Calculated properties

When GaVO4 (gallium vanadium oxide) (P-1) is calculated with DFT (r2SCAN), the magnetic moment is 0.00 μB per atom. When Mo2Re3O2N8H5 (P3m1) is calculated with r²SCAN+rVV10, the magnetic moment is 0.00 μB per atom. We ran DFT (r2SCAN) on CaO2 (calcium oxide) (P42/mnm) and found that its magnetic moment is 0.00 μB per atom. When Pd4VMo7N6 (palladium vanadium molybdenum nitride) (P-6m2) is calculated with DFT (r2SCAN), the magnetic moment is 0.00 μB per atom. We ran DFT (r2SCAN) on CaMgTiO4 (calcium magnesium titanium oxide) (Pnma) and found that its magnetic moment is 0.00 μB per atom. When Na3C2As (R-3m) is calculated with DFT (r2SCAN), the magnetic moment is 0.00 μB per atom. When the Ni-Hf-Ga compound Ni2HfGa (P63/mmc) is calculated with DFT (r2SCAN), the magnetic moment is 0.00 μB per atom. We ran DFT (r2SCAN) on CsBaLa32As30 (cesium barium lanthanum arsenide) (P422) and found that its magnetic moment is 0.00 μB per atom. When Be13C5N2 (R3m) is calculated with DFT (r2SCAN), the magnetic moment is 0.00 μB per atom. We ran DFT (r2SCAN) on the La-Pt-Hg compound LaPtHg6 (Cmmm) and found that its magnetic moment is 0.00 μB per atom. When HgVO3 (mercury vanadium oxide) (Pnma) is calculated with r²SCAN+U, the magnetic moment is 0.00 μB per atom. We ran hybrid DFT (HSE06) on ordered Ge0.5Si0.5S2 (I-4) and found that its magnetic moment is 0.00 μB per atom.